Calculated properties

At the DD-PBE0 on HSE06 geometries level, Mn incorporated on the Ga sublattice paired with B incorporated on the Ga sublattice (Mn_Ga–B_Ga) in wurtzite GaN (charge -1, spin 5/2, about C1 symmetry, nucleus: Ga with 4 N at 1.91 to 1.96 Å, 3.25 Å from the atom with the most spin) shows a ⁶⁹Ga quadrupolar coupling constant C_Q of -12.3 MHz and a ∫(ρ↑ − ρ↓) dV over the atom's Voronoi cell of 0.009 electrons.

According to DD-PBE0 on HSE06 geometries, Li incorporated on the Ga sublattice paired with Cl incorporated on the O sublattice (Li_Ga–Cl_O) in monoclinic Ga2O3 (charge 0, spin 1/2, on the Ga site with 4 O at a mean 1.84 Å and the O site with 3 Ga at a mean 1.91 Å, about C1 symmetry, nucleus: Ga with 4 O at 1.82 to 1.89 Å, 1.89 Å from the atom with the most spin) has a ⁶⁹Ga quadrupolar coupling constant C_Q of -24.6 MHz and a ∫(ρ↑ − ρ↓) dV over the atom's Voronoi cell of -0.006 electrons.